reaction CuO(Cp)* → Cu(Cp)* + O* on Cu(111) / optB88-vdW//rev-vdW-DF2 (remark: this method puts whole depositions too far uphill) / reaction energy (each species adsorbed separately): 0.07 eV
w-Al0.833Y0.083B0.083N with a 180° domain wall on (10-10), zigzag-type IDB*, one random solid-solution snapshot, N = 216 sites / r2SCAN+rVV10 / lattice constant a (of a single domain): 3.144 Å / lattice constant c (of a single domain): 4.952 Å
cubic Al (No. 225), substitutional Ta (Al site) at the 1/2⟨110⟩ dislocation of edge character, Burgers vector b = 1/2⟨110⟩, ξ = ⟨112⟩, glide on (111), linear defect density of 1 per 9.8 Å / PBEsol / distance from Ta to its nearest atom (at the core): 2.7 Å / Löwdin charge of Ta (at the core): 0.03 e / distance of its best site from the core's centre: 1.2 Å / excess Voronoi volume of its best site in the clean core: -1.4 %
dissociative (e,2e) reaction of gas-phase CaS leading to S⁺ and atomic Ca / PBE0-D3(BJ)//ωB97X-D3(BJ) (remark: not checked against measurements) / thermochemical threshold energy at 0 K: 13.94 eV
Mo(110)-(2×1)-O (θ = 1/2, 3-fold hollow sites), O atom (bonded to C, and to 3 Mo of the surface) of intact adsorbed hexafluoroacetylacetone (enol), 0.89 nm⁻² coverage / RPBE ΔSCF on r2SCAN+rVV10 geometries (remark: not checked against measurements; at best metastable, as a reacted form is lower) / core-level O 1s binding-energy shift (relative to O bonded to C in gaseous Hhfac, after adding the adsorbate-free surface's work function): -1.61 eV
In2O3 in the amorphous phase, O atom (bonded to 3 In; 2.80 Å from the defect) at interstitial H (charge +1; as a hydroxyl; nearest metals In at 2.6 Å, In at 2.8 Å, In at 2.9 Å, In at 3.2 Å and In at 3.3 Å) / HSE06 on r2SCAN geometries (remark: such values missed their lab check; a learned potential made the glass) / quadrupole coupling C_Q of ¹⁷O: 5.81 MHz
CH3OH adsorbed on W(110) / rev-vdW-DF2 / shortest bond from adsorbate O to surface W: 2.24 Å / longest C-H bond length within the adsorbate: 1.10 Å / C-O bond length within the adsorbate: 1.45 Å / O-H bond length within the adsorbate: 0.98 Å
hydroxylated monoclinic ZrO2(-111), with 4.5 bridging OH per nm², carrying the product of O-H* + Ru(tmm)(CO)3 → O-Ru(CO)3(tmm·H)*, H2 adsorbed, 1.33 nm² cell, gas at 10 Pa / transition-state theory on HSE06-D3(BJ)//r2SCAN+rVV10 (remark: not checked against measurements) / log10 of the equilibrium fractional coverage by the intact molecule, ignoring reactions (250 °C): -8.2